Calculated properties

r2SCAN+D4 predicts that the (20$\bar{3}$) surface of Ge$_3$AsTe$_6$ (#11) has a γ$_{surf}$ of 0.23 J m⁻². r2SCAN+rVV10 gives the (311) surface of cubic ScB$_{12}$ a γ$_{surf}$ of 3.15 J m⁻². r2SCAN+U predicts that the (110) surface of pyrochlore Lu$_2$V$_2$O$_7$ has a γ$_{surf}$ of 1.28 J m⁻². r2SCAN+rVV10 gives the (100) surface of Tl$_2$HgSiTe$_4$ (#121) a γ$_{surf}$ of 0.30 J m⁻².